With r2SCAN+D3(BJ)+SOC, we obtain for substitutional In on the Ag site (6-fold site) in cubic Ag8Ca3 (Im-3m) (substituted fraction x = 1/32) a substitutional energy of -0.4 eV.
Calculations on substitutional Ge on the C site (next to 3 Si and 1 Ti) in trigonal C5NbSi2Ti2 (P3m1) (substituted fraction x = 1/15) with MACE-MPA-0 (machine-learned potential) yield a substitutional energy of 1.2 eV.
With optB86b-vdW, we obtain for substitutional Cd on the In site (site 1 of 5) in monoclinic As7GaIn7Sb (Cm) (substituted fraction x = 1/14) (remark: doubtful: it includes the strain energy of another functional's geometry) a substitutional energy of 0.6 eV.
With r2SCAN, we obtain for substitutional vanadium on the Mn site in beta-Al9Mn3Si (substituted fraction x = 1/6) a substitutional energy of 0.2 eV.